First-principles data

[rev-vdW-DF2] CH2CHCH2(ads) on Mo(321), surface cell area 1.11 nm²: work function at a coverage of 3.6 per nm² = 3.60 eV, adsorbate Bader charge, averaged over the adlayer, at 3.6 adsorbates/nm² = -0.92 e, work function at a coverage of 4.5 per nm² = 3.66 eV, adsorbate Bader charge, averaged over the adlayer, at 4.5 adsorbates/nm² = -0.80 e, work function at a coverage of 5.4 per nm² = 3.67 eV, adsorbate Bader charge, averaged over the adlayer, at 5.4 adsorbates/nm² = -0.83 e
[r2SCAN] NiAl (Pm-3m), free-standing 1.29 nm thick (100) film, 9 atomic layers, both faces Al-terminated (remark: this method missed its lab check on elements' work functions): Φ = 3.90 eV
[rev-vdW-DF2] NO(ads) on Ru(0001), surface cell area 1.02 nm²: work function at a coverage of 15.7 per nm² = 6.96 eV, adsorbate Bader charge, averaged over the adlayer, at 15.7 adsorbates/nm² = -0.45 e
[r2SCAN+rVV10] pseudomorphic aluminum on zirconium (0001), 1 atomic layer (remark: the slab's magnetism may be an artefact): surface work function = 4.49 eV, shortest distance between the first layer and substrate Zr atoms = 2.98 Å, unsigned Hirshfeld spin moment per atom in the outermost layer = 0.00 Bohr magnetons
[rev-vdW-DF2] an adlayer of NO on Pt(111), 1.29 nm² cell: work function at a coverage of 0.8 per nm² = 6.00 eV, adsorbate Bader charge, averaged over the adlayer, at 0.8 adsorbates/nm² = -0.38 e, work function at a coverage of 2.3 per nm² = 6.11 eV, adsorbate Bader charge, averaged over the adlayer, at 2.3 adsorbates/nm² = -0.37 e, work function at a coverage of 4.7 per nm² = 6.16 eV, adsorbate Bader charge, averaged over the adlayer, at 4.7 adsorbates/nm² = -0.35 e
[r2SCAN+rVV10] O adsorbed on clean cubic TaN(100), coverage 20.8 nm⁻², 0.77 nm² surface cell (remark: a rebuilt layer, which a real surface needn't reach; r2SCAN+rVV10's magnetism here may be an artefact; the slab may be too thin; the starting surface has a lower form): surface work function = 4.33 eV, ΔΦ relative to the unmodified surface = 1.20 eV
[rev-vdW-DF2//r2SCAN+rVV10] bare Ir(100), 1.18 nm² cell: surface work function = 5.80 eV
[rev-vdW-DF2] an adlayer of atomic Si on Si-terminated ZrSi2(021) (axes c < a < b), 0.92 nm² cell: work function at a coverage of 1.1 per nm² = 4.96 eV, adsorbate Bader charge, averaged over the adlayer, at 1.1 adsorbates/nm² = -0.11 e, work function at a coverage of 6.6 per nm² = 5.04 eV, adsorbate Bader charge, averaged over the adlayer, at 6.6 adsorbates/nm² = -0.14 e, work function at a coverage of 10.9 per nm² = 4.79 eV, adsorbate Bader charge, averaged over the adlayer, at 10.9 adsorbates/nm² = -0.04 e